1. Y2Pt2Pb (#127): DFT (PBE) ρ_calc 11.25 g/cm³, cohesive energy (E_coh) 5.52 eV per atom, DOS(EF) 0.50 per eV per atom
2. LiCrF4 (I41md): DFT (PBE) ρ_calc 3.42 g/cm³, decomposition energy ΔEd (compound minus competing phases) -1 meV per atom, cohesive energy (E_coh) 4.49 eV per atom
3. Li2NiMn3O8 (#166): r2SCAN+U ρ_calc 4.43 g/cm³
4. MnCrTi2O6 (#1): r2SCAN+U ρ_calc 4.59 g/cm³
5. SrLa3Co3C3 (#47): DFT (r2SCAN) ρ_calc 5.59 g/cm³, cohesive energy (E_coh) 5.19 eV per atom, DOS(EF) 0.51 per eV per atom
6. EuBi3O4Br4 (#99): r2SCAN+rVV10 ρ_calc 7.76 g/cm³, decomposition energy ΔEd (compound minus competing phases) 3 meV per atom, cohesive energy (E_coh) 3.93 eV per atom, DOS(EF) 0.22 per eV per atom
7. cesium strontium chloride (#63): r2SCAN+rVV10 ρ_calc 3.27 g/cm³, decomposition energy ΔEd (compound minus competing phases) 24 meV per atom, cohesive energy (E_coh) 4.02 eV per atom
8. S2Cl2 (Fdd2): r2SCAN+rVV10 ρ_calc 1.96 g/cm³, decomposition energy ΔEd (compound minus competing phases) 26 meV per atom, cohesive energy (E_coh) 2.44 eV per atom
9. Cu2MnGa (Fm-3m): DFT (r2SCAN) ρ_calc 8.09 g/cm³, decomposition energy ΔEd (compound minus competing phases) 22 meV per atom, cohesive energy (E_coh) 3.60 eV per atom, DOS(EF) 0.31 per eV per atom
10. Na4UO5 (#87): r2SCAN+rVV10 ρ_calc 5.35 g/cm³, decomposition energy ΔEd (compound minus competing phases) -70 meV per atom, cohesive energy (E_coh) 5.03 eV per atom
11. Cs10Pt5C18Cl30 (#164), ISPIN = 1: r2SCAN+rVV10 ρ_calc 3.94 g/cm³, cohesive energy (E_coh) 4.56 eV per atom, DOS(EF) 0.01 per eV per atom
12. ilmenite NaSbO3 (R-3), no spin: DFT (r2SCAN) ρ_calc 4.94 g/cm³, cohesive energy (E_coh) 4.22 eV per atom [lab value: NaSbO3 (brizziite, R-3): density 4.82 g/cm³ (specific gravity)]